Compound & System & Method & Remark & Result \\
\hline
freestanding (1̄01)-oriented monoclinic HfO₂ (P21/c) thin film with a thickness of 7 cation layers & clean surface & HSE06 on r²SCAN+rVV10 geometries & this method missed its lab check; the k-mesh can miss a band edge & ionisation energy (from the bulk band edge, mean of both faces) 7.76 eV \\
a free-standing (011) film of 6 cation layers cut from polar orthorhombic (Pca21) ZrO2 & polar axis c, with 3 H2O taken up on each face and 1 × (H⁺ taken off on the positive face and H⁺ added on the negative face) per 38 Å² cell & HSE06 on r²SCAN+rVV10 geometries & not checked against measurements; sensitive to the arrangement of H; the k-mesh can miss a band edge & ionisation energy (polarization's positive face) 7.25 eV; ionisation energy (polarization's negative face) 6.88 eV; electron affinity (polarization's positive face) 1.64 eV; electron affinity (polarization's negative face) 1.27 eV; computed band gap (counting any surface states) 5.61 eV \\
freestanding (010)-oriented monoclinic Hf₀.₅Zr₀.₅O₂ (P21/c) thin film with a thickness of 8 cation layers & clean surfaces, Hf and Zr occupying alternate lattice planes & r²SCAN+rVV10 & the same calculation in HSE06 missed its lab check; the k-mesh can miss a band edge & ionisation energy (from the bulk band edge, face with the higher vacuum level) 8.17 eV; ionisation energy (from the bulk band edge, face with the lower vacuum level) 8.14 eV \\